Mg2SnS3 (space group P-3m1), (10-10) surface, 13.1 Å film by WC (remark: doubtful: it includes the strain energy of another functional's geometry) → surface energy 0.93 J/m2